Calculated properties

## GaAlBi$_2$ (Aem2)
r²SCAN results
reflectance at 589 nm: 44.07 %
refractive index at 589 nm: 3.555
extinction coefficient at 589 nm: 2.163
refractive index at 193 nm: 0.727
extinction coefficient at 193 nm: 2.085

## tungsten ditelluride (WTe$_2$) (Cmce)
TPSS results
reflectance at 589 nm: 53.93 %
refractive index at 589 nm: 3.026
extinction coefficient at 589 nm: 3.172
refractive index at 193 nm: 1.858
extinction coefficient at 193 nm: 2.014

## B2 NiTi (Pm-3m), at 16 GPa
GGA-PBEsol results
reflectance at 589 nm: 28.42 %
extinction coefficient at 589 nm: 1.451
refractive index at 193 nm: 0.753
extinction coefficient at 193 nm: 2.226

## CrMoIr$_2$ (P2/m)
r²SCAN results
reflectance at 589 nm: 63.16 %
refractive index at 589 nm: 5.196
extinction coefficient at 589 nm: 4.247
refractive index at 193 nm: 1.155
extinction coefficient at 193 nm: 2.919

## Ga$_3$Al$_5$N$_7$As (P3m1)
GGA-PBEsol results
reflectance at 589 nm: 13.61 %
refractive index at 589 nm: 1.918
extinction coefficient at 589 nm: 0.605
refractive index at 193 nm: 2.430
extinction coefficient at 193 nm: 1.294

## FeTlO3 (R-3), +1.5% shear strain between [1-100] and [11-20]
r²SCAN results
reflectance at 589 nm: 40.29 %
refractive index at 589 nm: 3.037
extinction coefficient at 589 nm: 2.012
refractive index at 193 nm: 1.365
extinction coefficient at 193 nm: 1.600

## gamma-Si3N4 (Fd-3m), +1.5% biaxial strain in the (111) plane
HSE06+BSE results
reflectance at 589 nm: 15.60 %
refractive index at 589 nm: 2.306
experiment: unstrained Si3N4 (phase not stated): refractive index = 2.1 (single crystal, 298 K, bulk crystalline)

## Sc4FePt (P4/mmm)
TM results
reflectance at 589 nm: 49.70 %
refractive index at 589 nm: 2.249
extinction coefficient at 589 nm: 2.708
refractive index at 193 nm: 1.253
extinction coefficient at 193 nm: 2.126

## Ru$_2$RhNi$_2$Ga$_5$ (R-3m), -1% axial strain in the [0001] direction
GGA-PBEsol results
reflectance at 589 nm: 47.58 %
refractive index at 589 nm: 2.796
extinction coefficient at 589 nm: 2.632
refractive index at 193 nm: 2.441
extinction coefficient at 193 nm: 2.360

## Ag5Al2 (I4/mmm), at 2.5 GPa
r²SCAN results
reflectance at 589 nm: 66.95 %
refractive index at 589 nm: 1.718
extinction coefficient at 589 nm: 3.662
refractive index at 193 nm: 1.000
extinction coefficient at 193 nm: 1.304

## Au$_3$InSb$_2$ (Cmcm), +2% axial strain in the [100] direction
N12 results
reflectance at 589 nm: 77.94 %
refractive index at 589 nm: 1.757
extinction coefficient at 589 nm: 4.925
refractive index at 193 nm: 0.899
extinction coefficient at 193 nm: 1.828

## Pt$_3$Pd$_2$Cu (P-3m1), under 3 GPa pressure
r²SCAN results
reflectance at 589 nm: 72.81 %
refractive index at 589 nm: 1.986
extinction coefficient at 589 nm: 4.505
refractive index at 193 nm: 1.293
extinction coefficient at 193 nm: 1.475

## BaBiO3 (Pm-3m), at 6 GPa
DFT-LDA results
reflectance at 589 nm: 4.635 %
refractive index at 589 nm: 1.538
extinction coefficient at 589 nm: 0.099
refractive index at 193 nm: 2.412
extinction coefficient at 193 nm: 1.192

## Cs$_3$CrO$_8$ (I-42m)
HSE results
reflectance at 589 nm: 8.404 %
refractive index at 589 nm: 1.817
extinction coefficient at 589 nm: 0.000
refractive index at 193 nm: 2.354
extinction coefficient at 193 nm: 0.661

## ZnHg$_3$STe$_3$ (Pmm2)
SOGGA results
reflectance at 589 nm: 38.21 %
refractive index at 589 nm: 3.368
extinction coefficient at 589 nm: 1.650
refractive index at 193 nm: 1.367
extinction coefficient at 193 nm: 2.170

## RuCuAl$_3$ (I4mm), [110]–[001] shear strain: +6.75%
r²SCAN results
reflectance at 589 nm: 49.33 %
refractive index at 589 nm: 3.186
extinction coefficient at 589 nm: 2.762
refractive index at 193 nm: 1.551
extinction coefficient at 193 nm: 2.539

## Cu2CdSnO4 (C2)
r²SCAN+rVV10 results
reflectance at 589 nm: 26.37 %
refractive index at 589 nm: 1.783
extinction coefficient at 589 nm: 1.393
refractive index at 193 nm: 1.332
extinction coefficient at 193 nm: 1.152

## A7 phosphorus, -3% (0001) biaxial strain
r²SCAN+D3(BJ) results
reflectance at 589 nm: 58.72 %
refractive index at 589 nm: 4.611
extinction coefficient at 589 nm: 3.632
refractive index at 193 nm: 1.495
extinction coefficient at 193 nm: 3.309
experiment: unstrained P (cubic): refractive index = 2.12 (at 589 nm)

## Ti$_3$Co$_2$NiSi$_3$ (Amm2)
GGA-PBEsol results
reflectance at 589 nm: 55.75 %
refractive index at 589 nm: 3.519
extinction coefficient at 589 nm: 3.375
refractive index at 193 nm: 1.949
extinction coefficient at 193 nm: 2.077

## rhombohedral graphite (C) (R-3m), +2% uniaxial strain along [0001]
r²SCAN+rVV10 results
reflectance at 589 nm: 26.94 %
refractive index at 589 nm: 2.508
extinction coefficient at 589 nm: 1.194
refractive index at 193 nm: 0.841
extinction coefficient at 193 nm: 0.613
experiment: unstrained C (diamond, Fd-3m): refractive index = 2.417 (white light)

## Hf$_2$VAl (P4/mmm), in the Hf$_2$VIn lattice
r²SCAN results
remark: doubtful: the cells may be in different spin or electronic states, so their differences needn't come from the stated change
reflectance at 589 nm: 52.47 %
refractive index at 589 nm: 4.212
extinction coefficient at 589 nm: 2.878
refractive index at 193 nm: 1.190
extinction coefficient at 193 nm: 1.972

## RuAl$_3$Co$_2$ (P3m1)
GGA-PBEsol results
reflectance at 589 nm: 72.18 %
refractive index at 589 nm: 2.749
extinction coefficient at 589 nm: 5.046
refractive index at 193 nm: 0.723
extinction coefficient at 193 nm: 2.230

## Ru$_2$NiAl$_3$ (P4/mmm)
GGA-PBEsol results
reflectance at 589 nm: 45.58 %
refractive index at 589 nm: 2.382
extinction coefficient at 589 nm: 2.464
refractive index at 193 nm: 2.462
extinction coefficient at 193 nm: 1.582

## Sb2Te3 (R-3c)
mBJ results
reflectance at 589 nm: 65.97 %
refractive index at 589 nm: 4.196
extinction coefficient at 589 nm: 4.725
refractive index at 193 nm: 1.068
extinction coefficient at 193 nm: 1.499
experiment: Sb2Te3 (trigonal, R-3m): refractive index = 9

## HfSn$_2$ (Cmcm)
DFT-LDA results
reflectance at 589 nm: 57.68 %
refractive index at 589 nm: 4.116
extinction coefficient at 589 nm: 3.568
refractive index at 193 nm: 0.745
extinction coefficient at 193 nm: 2.756

## Ta2PdNiSi4 (Pm)
r²SCAN results
reflectance at 589 nm: 50.78 %
refractive index at 589 nm: 3.655
extinction coefficient at 589 nm: 2.834
refractive index at 193 nm: 2.086
extinction coefficient at 193 nm: 2.707

## manganese tetraboride (MnB$_4$) (Pnnm)
vdW-DF2 results
reflectance at 589 nm: 43.70 %
refractive index at 589 nm: 4.549
extinction coefficient at 589 nm: 1.236
refractive index at 193 nm: 2.127
extinction coefficient at 193 nm: 1.882

## InAlNSb (P3m1)
BEEF-vdW results
reflectance at 589 nm: 26.19 %
refractive index at 589 nm: 3.066
extinction coefficient at 589 nm: 0.290
refractive index at 193 nm: 1.405
extinction coefficient at 193 nm: 2.418

## TaCu (Pm-3m)
AM05 results
reflectance at 589 nm: 57.20 %
refractive index at 589 nm: 2.957
extinction coefficient at 589 nm: 3.461
refractive index at 193 nm: 1.666
extinction coefficient at 193 nm: 2.196

## MgAl$_2$SiO$_6$ (P-3m1)
HSE06+BSE results
reflectance at 589 nm: 7.603 %
refractive index at 589 nm: 1.761

## Ti$_3$Fe$_4$Sn (P4/mmm)
AM05 results
reflectance at 589 nm: 59.13 %
refractive index at 589 nm: 4.625
extinction coefficient at 589 nm: 3.691
refractive index at 193 nm: 1.269
extinction coefficient at 193 nm: 2.395

## Pt$_5$Ru (Cmmm)
r²SCAN results
reflectance at 589 nm: 75.75 %
refractive index at 589 nm: 2.386
refractive index at 193 nm: 1.103
extinction coefficient at 193 nm: 1.507